Calculated properties

At the r2SCAN meta-GGA level, Y4Ni3PdAs4 (Pmm2) (remark: doubtful: the cell and its end members may not have kept one structure) shows an alloy formation enthalpy from the Pnma parent compounds YPdAs and YNiAs of 15.30 meV atom⁻¹.